Calculated properties

With LAK on r2SCAN geometries, we obtain for a Ga atom (bonded to 5 O; 3.58 Å from the defect) at interstitial H (charge -1; as H on metal; nearest metals Ga at 1.5 Å, Ga at 2.6 Å, Ga at 3.4 Å, Ga at 3.4 Å and Ga at 3.5 Å) in amorphous Ga2O3 (remark: such values missed their lab check; a learned potential made the glass; usually not the lowest form at this charge) a quadrupole coupling C_Q of ⁷¹Ga of -9.2 MHz. Calculations on a Ga atom (bonded to 4 O at 1.84 to 1.91 Å) (the lower in coupling of 2 such) in a-Ga-Zn-O (cation ratio Ga:Zn = 1:1) (quenched structure 8, no defects) with r2SCAN (remark: such values missed their lab check; a learned potential made the glass) yield a quadrupole coupling C_Q of ⁷¹Ga of -21.7 MHz and a field-gradient asymmetry η of 0.83. With r2SCAN, we obtain for a Ga atom (bonded to 4 O; 2.61 Å from the defect) at an O vacancy (charge +2; the missing O was bonded to 2 Ga and 1 Zn; nearest metals Zn at 2.0 Å, Ga at 2.3 Å, Ga at 2.6 Å, In at 3.0 Å and Ga at 3.7 Å) in In-Ga-Zn oxide (amorphous, 1:4:1 metal atomic ratio) (remark: such values missed their lab check; a learned potential made the glass; includes a lasting rearrangement of the glass) a quadrupole coupling C_Q of ⁷¹Ga of 23.6 MHz and a field-gradient asymmetry η of 0.88. With r2SCAN, we obtain for a Ga atom (bonded to 4 O; 3.56 Å from the defect) at an O vacancy (charge +2; the missing O was bonded to 2 Ga and 1 Zn; nearest metals Ga at 1.4 Å, Zn at 2.2 Å, Ga at 2.5 Å, Zn at 2.7 Å and Zn at 2.8 Å) in In-Ga-Zn oxide (amorphous, 2:1:3 metal atomic ratio) (remark: such values missed their lab check; a learned potential made the glass; includes a lasting rearrangement of the glass) a quadrupole coupling C_Q of ⁷¹Ga of 20.7 MHz and a field-gradient asymmetry η of 0.41. With r2SCAN, we obtain for a Ga atom (bonded to 5 O at 1.83 to 2.08 Å) in a-Ga-Zn-O (cation ratio Ga:Zn = 5:1) (quenched structure 3, no defects) (remark: such values missed their lab check; a learned potential made the glass) a quadrupole coupling C_Q of ⁷¹Ga of 23.7 MHz and a field-gradient asymmetry η of 0.26. With r2SCAN, we obtain for a Ga atom (bonded to 4 O; to 5 O without the defect; 3.93 Å from the defect) at an O vacancy holding two H (charge +2; as one H on metal and a hydroxyl; the missing O was bonded to 2 In and 2 Ga; nearest metals Ga at 1.8 Å, Ga at 1.9 Å, In at 2.7 Å, In at 3.2 Å and Ga at 3.5 Å) in a-In-Ga-O (cation ratio In:Ga = 2:1) (remark: such values missed their lab check; a learned potential made the glass; includes a lasting rearrangement of the glass) a quadrupole coupling C_Q of ⁷¹Ga of 23.7 MHz and a field-gradient asymmetry η of 0.56. With LAK on r2SCAN geometries, we obtain for a Ga atom (bonded to 5 O; 2.47 Å from the defect) at interstitial H (charge -1; as a hydroxyl; nearest metals Ga at 2.5 Å, In at 2.7 Å, Ga at 2.7 Å, Ga at 2.9 Å and Ga at 2.9 Å) in a-In-Ga-O (cation ratio In:Ga = 1:5) (remark: such values missed their lab check; a learned potential made the glass; metals trap two of the electrons, and in HSE06 such forms are almost never as stable as charge +1) a quadrupole coupling C_Q of ⁷¹Ga of 6.5 MHz. Calculations on a Ga atom (bonded to 5 O; to 4 O without the defect; 3.70 Å from the defect) at interstitial H (charge -1; as a hydroxyl; nearest metals Ga at 2.4 Å, Zn at 2.5 Å, Zn at 2.7 Å, Ga at 3.2 Å and Ga at 3.2 Å) in a-Ga-Zn-O (cation ratio Ga:Zn = 2:1) with r2SCAN (remark: such values missed their lab check; a learned potential made the glass; metals trap two of the electrons) yield a quadrupole coupling C_Q of ⁷¹Ga of -19.8 MHz and a field-gradient asymmetry η of 0.67.